Relaxed structures from a DFT study of interstitial Na at the 90° Shockley partial in Si (Fd-3m)

They can include metastable forms and reference structures, such as a clean host or a free molecule. Learned potentials proposed many of the starting structures, and made any amorphous part.

The defect in the dipole's cell (NaSi576, charge +1), relaxed in r2SCAN:
577
Lattice="18.8433 -18.9121 -0.0004 21.0148 18.9121 -0.0003 0 0 15.3992" pbc="T T T"
Si 16.452 -13.002 0.03
Si 23.091 -12.981 0.039
Si 18.668 -12.207 0.029
Si 25.264 -12.138 0.037
Si 11.927 -9.852 0.021
Si 7.475 -6.651 0.042
Si 9.706 -5.789 0.038
Si 30.688 5.858 0.009
Si 32.937 6.66 0.021
Si 26.248 9.062 -0.001
Si 28.486 9.865 0.025
Si 15.185 12.155 0.046
Si 21.764 12.199 0.023
Si 17.375 12.945 0.008
Si 23.976 12.995 0.036
Si 17.304 15.28 0.025
Si 21.018 -16.15 0.077
Si 16.551 -15.361 0.067
Si 9.697 -3.373 0.058
Si 31.946 -2.851 0.143
Si 5.077 -2.748 0.092
Si 38.081 -0.412 0.091
Si 35.875 0.38 0.063
Si 35.359 2.714 0.064
Si 8.643 2.899 0.123
Si 4.349 3.576 0.088
Si 23.885 15.354 0.069
Si 19.462 16.135 0.058
Si 4.749 -0.393 0.241
Si 2.497 0.404 0.158
Si 9.089 0.62 0.521
Si 32.491 -0.614 0.694
Si 11.356 0.628 1.421
Si 28.849 -0.452 1.747
Si 15.736 -0.401 1.694
Si 24.651 0.403 1.729
Si 19.891 -3.552 1.836
Si 13.147 -3.478 1.82
Si 15.446 -2.747 1.821
Si 22.127 -2.743 1.835
Si 34.686 -0.611 1.799
Si 22.393 -0.392 1.77
Si 17.997 0.388 1.762
Si 18.274 2.737 1.823
Si 24.946 2.75 1.841
Si 11.771 2.91 1.783
Si 20.509 3.543 1.839
Si 13.984 3.595 1.807
Si 14.047 5.934 1.849
Si 15.275 -12.262 1.943
Si 15.27 -9.876 1.917
Si 21.951 -9.84 1.917
Si 28.519 -9.794 1.875
Si 17.507 -9.08 1.911
Si 10.809 -9.03 1.947
Si 24.148 -9.026 1.914
Si 30.738 -6.779 1.877
Si 17.548 -6.711 1.874
Si 24.174 -6.679 1.881
Si 13.084 -5.859 1.873
Si 19.782 -5.914 1.872
Si 26.383 -5.894 1.869
Si 26.46 -3.549 1.85
Si 28.677 -2.807 1.879
Si 27.238 3.498 1.852
Si 20.623 5.901 1.873
Si 27.317 5.875 1.892
Si 16.255 6.694 1.873
Si 22.854 6.697 1.884
Si 9.683 6.802 1.863
Si 16.283 9.037 1.914
Si 22.896 9.059 1.917
Si 11.9 9.815 1.873
Si 18.481 9.835 1.916
Si 25.125 9.848 1.928
Si 17.711 -16.156 1.983
Si 19.904 -15.351 1.994
Si 19.788 -12.995 1.957
Si 21.986 -12.195 1.957
Si 10.827 -6.624 1.951
Si 32.929 -6.021 1.994
Si 6.32 -5.885 1.973
Si 6.251 -3.513 2.006
Si 35.08 -2.907 1.973
Si 8.471 -2.65 2.019
Si 39.051 0.398 2.049
Si 31.628 2.699 1.961
Si 5.439 2.768 2.025
Si 34.067 3.41 1.952
Si 7.566 3.663 2.035
Si 34.042 5.822 1.952
Si 7.506 5.995 1.967
Si 29.574 6.642 1.954
Si 29.599 9.043 1.953
Si 18.456 12.186 1.95
Si 25.11 12.218 1.957
Si 20.653 12.982 1.955
Si 20.56 15.334 1.984
Si 22.75 16.143 2.002
Si 32.907 -3.7 2.073
Si 1.439 -0.409 2.082
Si 30.999 0.346 2.194
Si 5.81 0.421 2.192
Si 8.089 -0.312 2.381
Si 12.372 -0.307 3.416
Si 14.664 0.402 3.594
Si 27.777 0.371 3.645
Si 12.027 -2.649 3.736
Si 19.07 -0.408 3.695
Si 25.57 -0.397 3.711
Si 21.322 0.402 3.707
Si 14.989 2.746 3.724
Si 10.77 3.76 3.733
Si 18.628 -9.856 3.839
Si 25.222 -9.824 3.843
Si 14.16 -9.063 3.838
Si 20.844 -9.06 3.836
Si 27.419 -9.049 3.802
Si 14.194 -6.679 3.801
Si 20.873 -6.702 3.802
Si 27.419 -6.73 3.793
Si 29.638 -6.058 3.795
Si 16.448 -5.912 3.794
Si 23.086 -5.898 3.801
Si 29.646 -3.754 3.791
Si 16.547 -3.547 3.752
Si 23.179 -3.545 3.769
Si 18.808 -2.76 3.758
Si 25.393 -2.752 3.765
Na 33.101 1.208 3.75
Si 28.29 2.693 3.82
Si 21.591 2.752 3.762
Si 17.212 3.532 3.752
Si 23.847 3.548 3.772
Si 17.318 5.887 3.793
Si 23.958 5.91 3.807
Si 10.775 6.065 3.776
Si 12.993 6.743 3.778
Si 19.534 6.688 3.803
Si 26.209 6.685 3.822
Si 19.573 9.044 3.838
Si 12.997 9.064 3.802
Si 15.201 9.816 3.85
Si 21.786 9.842 3.847
Si 21.01 -16.157 3.93
Si 16.572 -15.361 3.895
Si 16.438 -13.003 3.873
Si 23.081 -12.993 3.888
Si 18.659 -12.216 3.872
Si 25.253 -12.158 3.886
Si 11.922 -9.862 3.868
Si 7.476 -6.653 3.893
Si 9.708 -5.79 3.888
Si 9.7 -3.374 3.908
Si 5.076 -2.75 3.943
Si 37.923 -0.446 3.929
Si 35.627 0.307 3.889
Si 35.38 2.736 3.881
Si 4.341 3.567 3.939
Si 30.675 5.834 3.915
Si 32.925 6.644 3.882
Si 26.248 9.062 3.851
Si 28.487 9.862 3.879
Si 15.18 12.144 3.908
Si 21.762 12.201 3.879
Si 17.356 12.964 3.888
Si 23.975 12.993 3.887
Si 17.281 15.31 3.94
Si 23.883 15.352 3.922
Si 19.449 16.122 3.918
Si 31.768 -2.873 3.98
Si 2.493 0.4 4.014
Si 8.645 2.899 3.972
Si 30.617 3.436 3.965
Si 4.748 -0.395 4.094
Si 31.087 -0.646 4.424
Si 9.095 0.621 4.37
Si 11.36 0.628 5.269
Si 28.9 -0.656 5.393
Si 15.738 -0.401 5.545
Si 17.999 0.387 5.616
Si 24.569 0.419 5.648
Si 11.771 2.911 5.633
Si 28.517 -9.795 5.725
Si 30.733 -6.787 5.73
Si 17.553 -6.702 5.725
Si 24.145 -6.712 5.731
Si 26.348 -5.95 5.717
Si 13.085 -5.861 5.722
Si 19.785 -5.911 5.724
Si 19.887 -3.552 5.691
Si 26.387 -3.621 5.695
Si 13.149 -3.479 5.669
Si 28.592 -2.947 5.688
Si 15.448 -2.748 5.672
Si 22.119 -2.745 5.694
Si 22.342 -0.392 5.66
Si 18.275 2.735 5.674
Si 24.919 2.76 5.713
Si 20.509 3.541 5.692
Si 27.206 3.522 5.741
Si 13.984 3.596 5.656
Si 14.046 5.935 5.699
Si 20.624 5.899 5.724
Si 16.254 6.692 5.725
Si 22.854 6.696 5.736
Si 9.683 6.801 5.714
Si 11.901 9.809 5.728
Si 17.682 -16.161 5.84
Si 19.883 -15.361 5.842
Si 13.08 -13.032 5.803
Si 19.774 -13.006 5.805
Si 15.308 -12.224 5.798
Si 21.973 -12.209 5.805
Si 15.287 -9.851 5.767
Si 21.935 -9.857 5.767
Si 17.519 -9.066 5.76
Si 24.131 -9.051 5.763
Si 10.81 -9.033 5.798
Si 10.829 -6.626 5.8
Si 32.91 -5.979 5.821
Si 6.323 -5.886 5.823
Si 34.987 -2.779 5.847
Si 34.175 3.502 5.828
Si 27.307 5.892 5.759
Si 7.505 5.994 5.817
Si 29.566 6.653 5.829
Si 16.282 9.033 5.767
Si 29.598 9.049 5.813
Si 22.897 9.058 5.767
Si 18.48 9.834 5.768
Si 25.126 9.848 5.78
Si 18.452 12.185 5.807
Si 25.112 12.217 5.807
Si 20.646 12.99 5.807
Si 20.553 15.346 5.848
Si 32.848 -3.642 5.892
Si 6.255 -3.515 5.854
Si 8.474 -2.65 5.867
Si 1.387 -0.41 5.906
Si 34.57 -0.437 5.938
Si 38.967 0.388 5.875
Si 31.91 2.683 5.916
Si 5.441 2.768 5.873
Si 7.567 3.663 5.884
Si 22.744 16.146 5.85
Si 5.819 0.423 6.037
Si 8.095 -0.312 6.228
Si 32.235 0.301 6.256
Si 12.373 -0.306 7.266
Si 27.991 0.316 7.376
Si 14.664 0.403 7.446
Si 25.707 -0.403 7.506
Si 27.42 -6.733 7.645
Si 29.64 -6.056 7.648
Si 16.45 -5.91 7.646
Si 29.639 -3.752 7.629
Si 16.546 -3.547 7.606
Si 23.187 -3.539 7.623
Si 18.806 -2.76 7.614
Si 25.406 -2.75 7.613
Si 12.028 -2.649 7.586
Si 19.053 -0.407 7.562
Si 21.296 0.405 7.587
Si 14.988 2.748 7.574
Si 28.361 2.662 7.624
Si 21.582 2.754 7.622
Si 17.21 3.53 7.602
Si 23.836 3.555 7.64
Si 10.77 3.761 7.584
Si 17.318 5.884 7.643
Si 10.775 6.066 7.628
Si 12.994 6.742 7.63
Si 16.45 -12.998 7.728
Si 23.079 -12.994 7.736
Si 18.666 -12.209 7.726
Si 25.251 -12.159 7.735
Si 11.927 -9.857 7.719
Si 18.633 -9.849 7.691
Si 25.221 -9.827 7.693
Si 14.166 -9.057 7.689
Si 20.848 -9.056 7.688
Si 27.419 -9.052 7.654
Si 14.196 -6.675 7.652
Si 20.877 -6.698 7.655
Si 7.478 -6.65 7.745
Si 23.091 -5.895 7.653
Si 9.71 -5.79 7.737
Si 23.954 5.915 7.665
Si 19.532 6.686 7.652
Si 26.203 6.694 7.684
Si 32.943 6.654 7.733
Si 19.573 9.042 7.685
Si 12.998 9.062 7.655
Si 26.247 9.069 7.707
Si 15.195 9.834 7.69
Si 21.785 9.843 7.694
Si 28.487 9.867 7.736
Si 15.167 12.17 7.738
Si 21.764 12.202 7.724
Si 17.345 12.99 7.726
Si 23.975 12.997 7.733
Si 21.005 -16.156 7.774
Si 16.549 -15.358 7.759
Si 9.702 -3.374 7.756
Si 31.771 -2.889 7.843
Si 5.079 -2.747 7.787
Si 37.929 -0.407 7.823
Si 2.482 0.399 7.832
Si 35.66 0.39 7.84
Si 35.35 2.748 7.768
Si 8.645 2.9 7.822
Si 30.691 3.392 7.806
Si 4.338 3.566 7.785
Si 30.704 5.807 7.752
Si 17.249 15.343 7.766
Si 23.887 15.356 7.767
Si 19.425 16.151 7.769
Si 4.741 -0.393 7.923
Si 9.097 0.622 8.218
Si 31.308 -0.622 8.297
Si 11.36 0.63 9.119
Si 29.047 -0.617 9.207
Si 15.73 -0.401 9.401
Si 26.429 -3.589 9.541
Si 13.148 -3.478 9.521
Si 19.897 -3.547 9.544
Si 28.645 -2.902 9.534
Si 15.445 -2.747 9.524
Si 22.132 -2.741 9.546
Si 22.403 -0.392 9.492
Si 17.988 0.388 9.478
Si 24.666 0.402 9.458
Si 18.268 2.736 9.528
Si 24.957 2.749 9.547
Si 11.771 2.912 9.483
Si 20.5 3.543 9.545
Si 13.984 3.599 9.508
Si 15.318 -12.214 9.65
Si 15.294 -9.843 9.619
Si 21.946 -9.845 9.618
Si 28.519 -9.794 9.577
Si 17.525 -9.059 9.612
Si 10.813 -9.03 9.648
Si 24.142 -9.038 9.615
Si 30.739 -6.783 9.584
Si 17.558 -6.696 9.576
Si 24.164 -6.695 9.582
Si 13.085 -5.859 9.573
Si 19.791 -5.906 9.577
Si 26.37 -5.926 9.568
Si 27.256 3.491 9.559
Si 14.045 5.939 9.553
Si 20.62 5.899 9.574
Si 27.327 5.87 9.594
Si 16.253 6.698 9.569
Si 22.848 6.701 9.588
Si 9.683 6.801 9.565
Si 16.281 9.041 9.606
Si 22.895 9.062 9.617
Si 11.902 9.813 9.581
Si 18.479 9.84 9.609
Si 25.122 9.856 9.63
Si 18.453 12.193 9.638
Si 20.649 12.993 9.649
Si 17.701 -16.146 9.687
Si 19.896 -15.349 9.692
Si 13.089 -13.019 9.661
Si 19.787 -12.995 9.656
Si 21.984 -12.199 9.656
Si 10.829 -6.624 9.651
Si 32.921 -5.984 9.675
Si 6.32 -5.878 9.669
Si 6.254 -3.508 9.701
Si 35.002 -2.772 9.702
Si 8.474 -2.648 9.715
Si 39.055 0.409 9.714
Si 31.961 2.649 9.739
Si 5.436 2.768 9.721
Si 34.179 3.522 9.686
Si 7.564 3.663 9.733
Si 7.504 5.995 9.667
Si 29.587 6.633 9.667
Si 29.606 9.038 9.657
Si 25.11 12.224 9.655
Si 20.557 15.347 9.679
Si 22.749 16.148 9.693
Si 32.866 -3.651 9.751
Si 1.438 -0.403 9.752
Si 34.634 -0.424 9.812
Si 5.812 0.422 9.876
Si 8.091 -0.311 10.071
Si 32.362 0.316 10.137
Si 12.366 -0.306 11.117
Si 28.073 0.323 11.216
Si 14.655 0.402 11.297
Si 12.025 -2.649 11.436
Si 19.078 -0.406 11.404
Si 25.771 -0.396 11.351
Si 21.336 0.401 11.42
Si 14.985 2.746 11.425
Si 10.769 3.762 11.434
Si 18.642 -9.841 11.542
Si 25.229 -9.818 11.545
Si 14.169 -9.052 11.54
Si 20.857 -9.047 11.539
Si 27.426 -9.04 11.506
Si 14.198 -6.671 11.503
Si 20.889 -6.69 11.506
Si 27.434 -6.719 11.497
Si 29.653 -6.035 11.502
Si 16.452 -5.906 11.496
Si 23.106 -5.884 11.504
Si 29.667 -3.728 11.484
Si 16.549 -3.544 11.455
Si 23.211 -3.529 11.473
Si 18.811 -2.757 11.463
Si 25.437 -2.737 11.463
Si 28.394 2.668 11.471
Si 21.592 2.753 11.462
Si 17.206 3.535 11.453
Si 23.848 3.548 11.469
Si 17.315 5.891 11.491
Si 23.958 5.91 11.504
Si 10.775 6.069 11.48
Si 19.531 6.687 11.499
Si 26.208 6.687 11.515
Si 12.991 6.751 11.484
Si 19.574 9.042 11.527
Si 12.997 9.075 11.512
Si 26.248 9.066 11.547
Si 15.203 9.824 11.538
Si 21.785 9.845 11.543
Si 21.01 -16.151 11.627
Si 16.57 -15.344 11.609
Si 16.464 -12.987 11.578
Si 23.084 -12.988 11.588
Si 18.677 -12.199 11.576
Si 25.256 -12.152 11.587
Si 11.93 -9.851 11.572
Si 7.475 -6.645 11.588
Si 9.708 -5.788 11.587
Si 9.698 -3.372 11.607
Si 5.08 -2.747 11.637
Si 38.031 -0.401 11.644
Si 35.809 0.417 11.627
Si 35.378 2.76 11.608
Si 30.734 3.377 11.629
Si 4.342 3.571 11.638
Si 30.718 5.799 11.599
Si 32.95 6.663 11.585
Si 28.485 9.873 11.57
Si 15.187 12.155 11.581
Si 21.764 12.203 11.57
Si 17.363 12.979 11.568
Si 23.976 12.998 11.583
Si 17.285 15.328 11.598
Si 23.887 15.356 11.614
Si 19.454 16.148 11.607
Si 31.806 -2.887 11.706
Si 2.511 0.406 11.685
Si 8.643 2.901 11.671
Si 4.759 -0.39 11.778
Si 9.086 0.622 12.068
Si 31.41 -0.614 12.197
Si 11.352 0.628 12.97
Si 29.13 -0.587 13.073
Si 15.734 -0.4 13.244
Si 22.426 -0.389 13.338
Si 17.994 0.389 13.314
Si 24.699 0.403 13.301
Si 11.768 2.909 13.333
Si 28.524 -9.782 13.43
Si 17.562 -6.693 13.426
Si 24.177 -6.684 13.434
Si 30.746 -6.747 13.447
Si 13.085 -5.858 13.423
Si 19.795 -5.902 13.425
Si 26.386 -5.908 13.42
Si 26.46 -3.57 13.396
Si 13.147 -3.477 13.37
Si 19.904 -3.544 13.391
Si 28.678 -2.86 13.388
Si 15.445 -2.746 13.372
Si 22.142 -2.736 13.392
Si 18.273 2.738 13.373
Si 24.95 2.753 13.385
Si 20.508 3.545 13.388
Si 27.236 3.502 13.379
Si 13.981 3.595 13.357
Si 14.046 5.934 13.399
Si 20.622 5.902 13.421
Si 27.319 5.879 13.433
Si 16.252 6.697 13.422
Si 22.854 6.697 13.432
Si 9.685 6.811 13.417
Si 11.902 9.839 13.439
Si 17.701 -16.148 13.542
Si 19.897 -15.347 13.547
Si 13.104 -13.013 13.509
Si 19.789 -12.992 13.509
Si 15.327 -12.207 13.499
Si 21.987 -12.194 13.508
Si 15.298 -9.838 13.469
Si 21.952 -9.84 13.47
Si 17.529 -9.055 13.462
Si 10.811 -9.026 13.496
Si 24.149 -9.028 13.466
Si 10.828 -6.621 13.501
Si 32.948 -6.002 13.517
Si 6.32 -5.883 13.52
Si 35.053 -2.784 13.525
Si 34.205 3.529 13.533
Si 7.508 6.001 13.518
Si 29.57 6.665 13.483
Si 16.282 9.039 13.46
Si 22.896 9.059 13.464
Si 29.598 9.058 13.492
Si 18.485 9.826 13.456
Si 25.125 9.849 13.476
Si 18.465 12.172 13.479
Si 25.11 12.219 13.505
Si 20.655 12.988 13.499
Si 20.567 15.342 13.527
Si 22.757 16.147 13.544
Si 32.926 -3.679 13.585
Si 6.251 -3.512 13.553
Si 8.471 -2.649 13.567
Si 1.466 -0.401 13.603
Si 34.829 -0.414 13.554
Si 39.096 0.413 13.563
Si 31.997 2.663 13.582
Si 5.441 2.771 13.573
Si 7.567 3.667 13.585
Si 5.81 0.423 13.738
Si 8.088 -0.311 13.928
Si 32.63 0.362 13.923
Si 12.367 -0.307 14.965
Si 28.116 0.343 15.079
Si 14.66 0.402 15.144
Si 19.07 -0.406 15.243
Si 25.795 -0.394 15.205
Si 27.47 -6.67 15.35
Si 16.45 -5.909 15.344
Si 16.548 -3.545 15.303
Si 23.212 -3.527 15.32
Si 18.808 -2.757 15.307
Si 25.441 -2.733 15.311
Si 12.024 -2.649 15.286
Si 21.323 0.403 15.252
Si 14.988 2.746 15.273
Si 28.347 2.698 15.297
Si 21.593 2.754 15.31
Si 17.21 3.533 15.301
Si 23.851 3.548 15.317
Si 10.769 3.76 15.284
Si 17.317 5.889 15.341
Si 10.776 6.065 15.327
Si 12.994 6.742 15.329
Si 18.636 -9.847 15.392
Si 25.245 -9.797 15.394
Si 14.165 -9.056 15.388
Si 20.853 -9.05 15.389
Si 27.445 -9.004 15.356
Si 14.196 -6.674 15.353
Si 20.887 -6.691 15.354
Si 23.103 -5.883 15.352
Si 29.689 -5.928 15.363
Si 29.735 -3.579 15.361
Si 30.638 3.469 15.369
Si 23.958 5.91 15.354
Si 19.533 6.689 15.351
Si 26.21 6.683 15.366
Si 19.573 9.045 15.384
Si 13.001 9.063 15.353
Si 15.202 9.823 15.394
Si 21.787 9.841 15.393
